{"formula": "hydroxylated monoclinic ZrO2(-111), with 4.5 bridging OH per nm²", "case": "reaction O-[C3H9Si]* + MoO2Cl2 → O-MoO2Cl* + [C3H9Si]Cl at a full inhibitor layer of (dimethylamino)trimethylsilane (bound by SiMe3(NMe2) + H* → SiC3H9* + C2H7N; 3.0 per nm²), 1.33 nm² cell, gas at 10 Pa", "xc": "transition-state theory on r²SCAN+rVV10", "remark": "not checked against measurements; from a constrained structure, not a true saddle; the top may be a constrained point on the way into the layer; with estimated vibrations", "log10(r_net / s⁻¹) per site at 250 °C, competing reactions neglected": -8.3, "log10(r_net / s⁻¹) per site at 400 °C, competing reactions neglected": -6.8, "log10(r_net / s⁻¹) per site at 550 °C, competing reactions neglected": -5.8}